First-principles data

crystal  symmetry  system  theory  remark  result
bare Pt(111) slab  -  surface Pt atom (bonded to 9 Pt, and to Hf of the adsorbate; 0.1 Å above the adsorbate-free surface's top heavy atom) beside intact adsorbed HfCl4, coverage 0.94 × 10¹⁴ cm⁻²  PBEsol ΔSCF on r2SCAN+rVV10 geometries  its lab check passed, but had no case like this  binding energy of the Pt 4f7/2 photoemission line (zero at the Fermi level, calibrated using one measured line) 71.34 eV; ΔE<sub>B</sub>(Pt 4f7/2) relative to the substrate line 0.27 eV
clean GaAs(110) surface with an adsorbed Pd_3 cluster  -  most stable 3D or vertical isomer  r2SCAN+rVV10  an atom lies within the surface; the heaped form may be barely stable, or a saddle  closest Pd···Pd contact within the cluster 2.71 Å; shortest distance to a surface As atom 2.38 Å; total Bader charge of the cluster -0.65 e; net Hirshfeld spin moment of the cluster 0.0 Bohr magnetons; E<sub>adh</sub> (vs. isolated cluster at its as-adsorbed geometry, positive if bound) 8.10 eV
zinc-blende SiGe  F-43m, No. 216  fluorine–phosphorus complex (F<sub>i</sub>–P<sub>Si</sub>), an ordered alloy, charge 0, Cs symmetry, local vibrational mode: the 6th highest of 7, in a phonon gap  r2SCAN meta-GGA  -  fraction of the mode's kinetic energy localized on the defect's F atom 0.57; mode KE fraction on one Si (1.83 Å from defect F) 0.12; normalised kinetic energy distribution (KED) weight of the Ge atom contributing more to the mode out of 2 nearby 0.06; mode KE fraction on one Ge (2.46 Å from defect P) 0.05; modal KE fraction (nearby Ge, lower value of 2) 0.03; angle of the mode eigenvector to a ⟨100⟩ axis at the defect's fluorine atom 13 degrees
OH⁻-mediated Ga–As bond scission in the GaAs model cluster Ga(OH)<sub>2</sub>(H<sub>2</sub>O)-AsH<sub>2</sub> in water  -  1 further explicit water, etchant at 1 mol/L, hydrolysis  r2SCAN-D4/SMD//B3LYP-D4  this method missed its lab check; includes the metal's uptake of water; the metal may hold too few waters; with so few waters the separated reactants lie too high, so the etchant seems too reactive  Gibbs energy of the intermediate relative to the separated reactants, with the bond broken and no new group other than water on the metal, 25 °C -3.2 kJ mol⁻¹
initially bare rutile TiO2(110), after adsorbing 7.8 HBr per nm²  -  1.15 nm² cell  r2SCAN+rVV10  a rebuilt layer, which a real surface needn't reach; sensitive to the slab's thickness  ΔV<sub>vac</sub> relative to the unmodified surface, referenced to the bulk-like potential in the slab interior 1.39 eV
carbon dangling bond back-bonded to three silicon atoms near the interface of SiO<sub>2</sub> on the polar basal faces of 4H-SiC (model #3)  -  0.8 Å into the 4H-SiC from interface 2, the C face, (000-1), of 4H-SiC against SiO2, total charge +1, reaction: C-H + H on an anion → bare C + H2  r2SCAN meta-GGA  one path at one site in one model; the same calculation in HSE06 missed its lab check  E<sub>TS</sub> − E<sub>IS</sub> 2.18 eV
GB diffusion of Cu in the Σ5 (210)[001] symmetric tilt GB of fcc Ir  -  -  DFT (PBEsol)  the same calculation in r2SCAN missed its lab check  energy of the segregated solute minus that at its most stable site in bulk Ir -0.20 eV
MgO (magnesium oxide)  Fm-3m, No. 225  zirconium on the magnesium site (Zr<sub>Mg</sub>), charge 0, spin 1, about D4h symmetry, nucleus: O with 5 Mg at 2.02 to 2.14 Å and 1 Zr at 2.21 Å, 2.21 Å from the atom with the most spin, mean of 4 alike  r2SCAN on HSE06 geometries  in a test radical the isotropic part was over 25% off the all-electron value  isotropic hyperfine parameter a for ¹⁷O -2.84 MHz; ¹⁷O anisotropic HFCC A<sub>aniso</sub> (A∥ = A<sub>iso</sub> + 2A_aniso) -3.35 MHz
bulk diffusion of Al in Ru  -  -  DFT (PBEsol)  the same calculation in r2SCAN missed its lab check  energy difference between substitutional Al and the most stable state of Al there 0.00 eV; energy of the Al_Ru–V_Ru pair relative to the most stable Al state there 2.81 eV
amino-functionalized (001) facet of monoclinic-phase HfO<sub>2</sub>, carrying 3.8 NH<sub>2</sub> bridges and 3.8 OH bridges per nm²  -  C atom (bonded to H, N and C; one of 2 alike) of intact adsorbed pyridine, coverage 0.95 × 10¹⁴ cm⁻²  HSE06 ΔSCF on r2SCAN+rVV10 geometries  its lab check passed, but had no case like this; the surface is metastable, as it has a lower form; less sure, as electrons probably drifted into a level that the hole pulls down  C 1s BE (vs. E<sub>vac</sub> of the adsorbate-free surface, one-point calibration to experiment) 290.72 eV
W<sub>2</sub>N (ditungsten nitride)  I4<sub>1</sub>/amd, No. 141  silicon on the nitrogen site (Si<sub>N</sub>)  RPBE on r2SCAN geometries  not checked against measurements; the host's order may not be its lowest  E<sub>sol</sub>(Si) vs. bulk Si and N<sub>2</sub> 3.78 eV
cyclo-CH<sub>2</sub>CH<sub>2</sub>CH<sub>2</sub>CH<sub>2</sub>CH<sub>2</sub>CH<sub>2</sub>CHCH_ads at the Rh(100) surface  -  -  rev-vdW-DF2  -  nearest-neighbour C_ads–Rh_surf distance 2.14 Å; nearest-neighbour H_ads–Rh_surf distance 1.96 Å; C-H bond length of the adsorbed species 1.15 Å; longest C–C bond in the adsorbed species 1.54 Å
a-Si:H with 10 at.% H (H<sub>12</sub>Si<sub>108</sub> model)  -  one Xe atom, at one cell's bottleneck, in a ring of 12 Si atoms, centred 2.44 Å from the nearest atom of the undisturbed glass, closest contact Xe to Si 2.78 Å, at the transition state  r2SCAN+rVV10  a learned potential made the glass; one of the path's saddles is unconfirmed, so the barrier may be too low; a lower path may be missing  Bader charge on Xe -0.08 e; maximum host-atom displacement 0.47 Å; glass deformation energy E<sub>def</sub> 1.90 eV
F-substituted (1.0 N per nm², 3 F per N removed) GaN(10-10) with one F atop each top Ga and one H atop each top N  -  in-plane supercell area: 0.99 nm2  HSE06//r2SCAN+rVV10  a rebuilt layer, which a real surface needn't reach  ΔV<sub>vac</sub> relative to the unmodified surface, referenced to the bulk-like potential in the slab interior 0.33 eV
the second intermediate in the aqueous cleavage of the Si-O bond of Si(OH)2-O in the ring Si(OH)2O(SiH2O)3 (a cluster model of SiO2) by HF with HCl  -  3 further explicit waters, etchant at 1 mol/L, its parts already together, associative path; at this point: adduct  ωB97M-V/SMD//B3LYP-D4  -  Si(central)–O(leaving) Wiberg index 0.41; IAO charge on the central Si atom 1.94 e; intrinsic atomic orbital (IAO) charge of the departing oxygen -0.87 e; Si-F WBO (newly formed bond) 0.54
molybdenum vacancy close to the a-HfO<sub>2</sub>/ML-MoS<sub>2</sub> interface  -  monolayer MoS<sub>2</sub> side of interface 2, 3.1 Å in, site with 6 S neighbours  r2SCAN+rVV10  one site in one model; a metastable level in HSE06; the carrier is trapped on other atoms nearby; not converged with the cell's size; the same calculation in HSE06 missed its lab check  trap level E<sub>t</sub>(+1/0) measured from E<sub>V</sub> of the MoS<sub>2</sub> monolayer 0.80 eV